Calculated properties

Task: estimate the DFT-HSE06 result for CuAgIn2Te4 in Pm (remark: doubtful: it includes the strain energy of another functional's geometry).
Answer: ΔH_mix relative to AgInTe₂ (Pmn21) and CuInTe₂ (Pmn21) 2.115 meV/atom